formula	case	theory	remark	NQCC C_Q for ¹⁷O [MHz]	asymmetry ηQ of the quadrupole coupling tensor
amorphous In-Zn oxide (In:Zn = 2:1)	O atom (bonded to 2 In and 2 Zn; 2.92 Å from the defect) at interstitial H (charge -1; as H on metal; nearest metals Zn at 1.8 Å, In at 1.9 Å, Zn at 2.3 Å, Zn at 2.9 Å and In at 3.5 Å)	DFT-r2SCAN	such values missed their lab check; a learned potential made the glass; usually not the lowest form at this charge	-0.71	0.83